First-principles data

When the InAsSb (Sb content 12.5%)/AlGaSb (Al content 68.75%) heterojunction grown on Al0.6875Ga0.3125Sb(110) is calculated with HSE06 with spin–orbit coupling, the conduction band offset (Al0.6875Ga0.3125Sb relative to InAs0.875Sb0.125) is 1.426 eV, the valence band offset (InAs0.875Sb0.125 relative to Al0.6875Ga0.3125Sb) is -0.179 eV, the computed Eg(InAs0.875Sb0.125) is 0.118 eV and the computed Eg(Al0.6875Ga0.3125Sb) is 1.365 eV. We ran HSE06 with spin–orbit coupling on InP/ZnSe0.625Te0.375 on InP(110) (remark: this method failed a lab check: barrier for electrons) and found that its conduction band offset (ZnSe0.625Te0.375 relative to InP) is 0.396 eV. When the GaSb/In0.625Al0.375As0.375Sb0.625 heterojunction grown on GaSb(001) is calculated with HSE06 with spin–orbit coupling, the conduction band offset (In0.625Al0.375As0.375Sb0.625 relative to GaSb) is -0.142 eV, the valence band offset (GaSb relative to In0.625Al0.375As0.375Sb0.625) is 0.262 eV, the computed Eg(GaSb) is 0.589 eV and the computed Eg(In0.625Al0.375As0.375Sb0.625) is 0.709 eV. We ran HSE06 with spin–orbit coupling on the AlGaSb (Al content 12.5%)/InAs heterojunction grown on InAs(110) and found that its conduction band offset (InAs relative to Al0.125Ga0.875Sb) is -1.027 eV, its valence band offset (Al0.125Ga0.875Sb relative to InAs) is 0.586 eV, its computed Eg(Al0.125Ga0.875Sb) is 0.741 eV and its computed Eg(InAs) is 0.300 eV. When β-Al1.25In0.25Ga0.5O3/β-Al1.5In0.25Ga0.25O3 on β-Ga2O3(010) is calculated with a dielectric-dependent hybrid with spin–orbit coupling, the conduction band offset (β-Al1.5In0.25Ga0.25O3 relative to β-Al1.25In0.25Ga0.5O3) is 0.210 eV, the computed Eg(β-Al1.25In0.25Ga0.5O3) is 5.919 eV and the computed Eg(β-Al1.5In0.25Ga0.25O3) is 6.176 eV. When the SrSnO3/SrZrO3 heterojunction grown on SrZrO3(001) is calculated with a dielectric-dependent hybrid with spin–orbit coupling (remark: this method failed a lab check: barrier for electrons), the conduction band offset (SrZrO3 relative to SrSnO3) is 1.972 eV. When the In0.75Al0.1875Ga0.0625As0.625Sb0.375/In0.25Al0.1875Ga0.5625Sb heterojunction grown on GaSb(110) is calculated with HSE06 with spin–orbit coupling, the conduction band offset (In0.25Al0.1875Ga0.5625Sb relative to In0.75Al0.1875Ga0.0625As0.625Sb0.375) is 0.661 eV, the valence band offset (In0.75Al0.1875Ga0.0625As0.625Sb0.375 relative to In0.25Al0.1875Ga0.5625Sb) is -0.411 eV, the computed Eg(In0.75Al0.1875Ga0.0625As0.625Sb0.375) is 0.456 eV and the computed Eg(In0.25Al0.1875Ga0.5625Sb) is 0.706 eV. When GaAs/Ge0.90625Sn0.09375 on GaAs(110) is calculated with HSE06 with spin–orbit coupling (remark: this method failed a lab check: barrier for electrons), the conduction band offset (Ge0.90625Sn0.09375 relative to GaAs) is -0.144 eV. When the SiGe (Ge content 75%)/SiGe (Ge content 59.375%) heterojunction grown on Si0.40625Ge0.59375(001) is calculated with HSE06 with spin–orbit coupling, the conduction band offset (Si0.40625Ge0.59375 relative to Si0.25Ge0.75) is -0.111 eV, the valence band offset (Si0.25Ge0.75 relative to Si0.40625Ge0.59375) is 0.166 eV, the computed Eg(Si0.25Ge0.75) is 0.893 eV and the computed Eg(Si0.40625Ge0.59375) is 0.948 eV. We ran HSE06 with spin–orbit coupling on InAs0.875Sb0.125/In0.0625Al0.9375Sb on AlSb(001) and found that its conduction band offset (In0.0625Al0.9375Sb relative to InAs0.875Sb0.125) is 1.454 eV, its valence band offset (InAs0.875Sb0.125 relative to In0.0625Al0.9375Sb) is -0.066 eV, its computed Eg(InAs0.875Sb0.125) is 0.102 eV and its computed Eg(In0.0625Al0.9375Sb) is 1.491 eV. When KTa0.5Nb0.5O3/YLuO3 on NdScO3(001) is calculated with a dielectric-dependent hybrid with spin–orbit coupling (remark: this method failed a lab check: barrier for electrons), the conduction band offset (YLuO3 relative to KTa0.5Nb0.5O3) is 3.400 eV. When GaAs0.5P0.0625Sb0.4375/Hg0.4375Cd0.3125Mg0.25S on GaP0.4375Sb0.5625(110) is calculated with HSE06 with spin–orbit coupling (remark: this method failed a lab check: barrier for electrons), the conduction band offset (Hg0.4375Cd0.3125Mg0.25S relative to GaAs0.5P0.0625Sb0.4375) is -0.597 eV. We ran HSE06 with spin–orbit coupling on the GaAs/AlGaAs (Al content 87.5%) heterojunction grown on GaAs(110) and found that its conduction band offset (Al0.875Ga0.125As relative to GaAs) is 0.152 eV, its valence band offset (GaAs relative to Al0.875Ga0.125As) is 0.504 eV, its computed Eg(GaAs) is 1.304 eV and its computed Eg(Al0.875Ga0.125As) is 1.961 eV. We ran a dielectric-dependent hybrid with spin–orbit coupling on KTa0.25Nb0.75O3/SrHf0.75Sn0.25O3 on SrHf0.75Sn0.25O3(001) (remark: this method failed a lab check: barrier for electrons) and found that its conduction band offset (SrHf0.75Sn0.25O3 relative to KTa0.25Nb0.75O3) is 3.027 eV. When the In0.125Ga0.875As0.0625Sb0.9375/GaSb heterojunction grown on GaSb(110) is calculated with HSE06 with spin–orbit coupling, the conduction band offset (GaSb relative to In0.125Ga0.875As0.0625Sb0.9375) is 0.156 eV, the valence band offset (In0.125Ga0.875As0.0625Sb0.9375 relative to GaSb) is 0.019 eV, the computed Eg(In0.125Ga0.875As0.0625Sb0.9375) is 0.419 eV and the computed Eg(GaSb) is 0.593 eV. When the InGaAs (In content 68.75%)/InAs heterojunction grown on GaP0.0625Sb0.9375(001) is calculated with HSE06 with spin–orbit coupling, the conduction band offset (InAs relative to In0.6875Ga0.3125As) is -0.017 eV, the valence band offset (In0.6875Ga0.3125As relative to InAs) is 0.074 eV, the computed Eg(In0.6875Ga0.3125As) is 0.244 eV and the computed Eg(InAs) is 0.302 eV.